{"formula": "TbMn2Si2", "sg": "I4/mmm", "xc": "DFT-r2SCAN", "remark": "4f moments left out", "largest site-resolved magnetic moment [Bohr magnetons]": 3.20, "saturation magnetisation μ_0M_s [T]": 0.00, "absolute value of the spin polarization at E_F [%]": 0.0, "lowest energy among non-FM spin configurations, referenced to FM [meV per magnetic atom]": -38, "experimental value": "ordered moment 9 μB (for Tb), saturation moment per atom 1.12 μB (ThCr2Si2 type, powder, 4.2 K, at 20 kOe, Faraday method)"}